Computed values

Task: estimate the r²SCAN+rVV10 with HSE06 band edges result for the MgH2 (110)/BaSe3 (100) interface.
Answer: valence band offset ΔEv (positive if lower in BaSe3) -1.59 eV and conduction band offset ΔEc (positive if lower in BaSe3) 1.43 eV

Q: What does r²SCAN+rVV10 with HSE06 band edges give for the RbNdO2 (10-14)/InGaP2 (112) [zincblende (110)] interface (remark: 4f levels left out)?
A: The valence band offset ΔEv (positive if lower in InGaP2) is -1.31 eV and the conduction band offset ΔEc (positive if lower in InGaP2) is 1.70 eV.

Task: estimate the r²SCAN+rVV10 with HSE06 band edges result for R-3m YOF(01-12) on Fm-3m LiI(111), fit 2.
Answer: valence band offset ΔEv (positive if lower in LiI) -2.68 eV and conduction band offset ΔEc (positive if lower in LiI) -0.980 eV

Q: What does r²SCAN+rVV10 with HSE06 band edges give for the B6As (10-11)/InP (110) interface?
A: The valence band offset ΔEv (positive if lower in InP) is -0.367 eV and the conduction band offset ΔEc (positive if lower in InP) is 1.64 eV.